Task: estimate the r2SCAN meta-GGA result for CaSb2O6 (P63/mcm).
Answer: net spin moment 0.00 μB/atom